{"formula": "SiGe (100) covered by Y", "xc": "r2SCAN", "interfacial energy γ [J m⁻²]": -2.07}
{"formula": "ZnO (10-10) covered by YPd3", "xc": "r2SCAN", "interfacial energy γ [J m⁻²]": -0.07}
{"formula": "AlGaN2 (10-10) covered by Ru", "xc": "r2SCAN", "interfacial energy γ [J m⁻²]": 2.98}
{"formula": "4H-SiC (0001) covered by ScPd2Ga", "xc": "r2SCAN", "interfacial energy γ [J m⁻²]": 1.38}